Computed values

At the GFN1-xTB (tight binding) level, ZrSi3C4 (P3m1) shows a volume of 13 Å³ per atom. According to r²SCAN, TiSnGeSiO8 (P1) has a volume of 18 Å³ per atom. At the MS2 level, ScYSi2O7 (C2) shows a volume of 12 Å³ per atom. According to PBEsol, In8Ga2PNAs8 (C2) has a volume of 25 Å³ per atom. At the PBEsol level, Ge2Sb2Te5 (Cm) shows a volume of 30 Å³ per atom. According to PBEsol, CsRbS3 (Cmc2_1) has a volume of 31 Å³ per atom. According to PBEsol, AlInO3 (R3c) has a volume of 10 Å³ per atom. According to PET-OMat-S+D3(BJ) (machine-learned potential), CdHgTe2 (Pmn21) has a volume of 35 Å³ per atom.